First-principles data

ordered AlAs$_{0.625}$Sb$_{0.375}$ [R3m] | r2SCAN+D3(BJ)-ATM | m$_{e}$* 0.35 m_e
Bi$_{4}$O$_{7}$ [P-1], ε$_{biax}$ = +3% in the (100) plane | r²SCAN | energy difference ΔE with respect to the unstrained lattice 13.22 meV/atom | half-trace of the in-plane stress tensor (compression negative) 4.200 GPa
Al$_{5}$N$_{2}$P$_{2}$Sb [R3m], at the lattice parameters of Ga$_{5}$N$_{2}$P$_{2}$Sb | GGA-PBEsol | lowest zone-center optical phonon frequency (negative if imaginary) 47.40 1/cm
AgNi7 [P4/mmm] | DFT-LDA | magnetic moment per atom 0.49 μB per atom